An Ag interstitial defect in bixbyite indium sesquioxide (in the growth that favours it most, with chemical potentials relative to the elements of 0 eV for Ag) was studied in r2SCAN with HSE06 band edges (remark: a lower state may be missing; an unsure finite-size correction; not checked against measurements), where its formation energy (charge +3, Fermi level at VBM) equals -0.47 eV.
the potassium–xenon neutral-atom pair in isolation (lowest electronic state found, spin-unrestricted) was studied in scalar-relativistic r2SCAN, where its net number of unpaired electrons at 2 Å equals 1, its net number of unpaired electrons at 2.2 Å equals 1, its net number of unpaired electrons at 2.4 Å equals 1, its net number of unpaired electrons at 2.6 Å equals 1, its net number of unpaired electrons at 2.8 Å equals 1 and its net number of unpaired electrons at 3 Å equals 1.
Interstitial P in rhombohedral Sb2Te3 (R-3m) was studied in r2SCAN+rVV10, where its minimum P–Te interatomic distance in charge state -1 equals 2.41 Å.
W in place of one Mo atom 5.2 Å below the Mo(111) surface was studied in r2SCAN+rVV10 on rescaled rev-vdW-DF2 geometries (remark: the same calculation in rev-vdW-DF2 missed its lab check on pure metals), where its W-for-Mo substitution energy vs. solid tungsten and molybdenum equals 0.03 eV.